[PBEsol ΔSCF on r²SCAN+rVV10 geometries] clean GaN(10-10), surface Ga atom (bonded to 3 N, and to Mo of the adsorbate; level with the adsorbate-free surface's top heavy atom) beside intact adsorbed Mo(CO)6, θ = 1.01 nm⁻² (remark: its lab check passed, but had no case like this): ΔEB(Ga 2p3/2) relative to the substrate line = 0.92 eV
[HSE06 ΔSCF on r²SCAN+rVV10 geometries] bare β-Ga2O3(010), surface Ga atom (bonded to 3 O, and to N of the adsorbate; 0.1 Å below the adsorbate-free surface's top heavy atom) beside the adsorbed product of the step NH3 → NH2* + H* (NH3 dissociates at a bond to H), coverage 0.73 per nm² (remark: its lab check passed, but had no case like this; the surface is metastable, as it has a lower form; the product may have lower forms): ΔEB(Ga 2p3/2) relative to the substrate line = 0.72 eV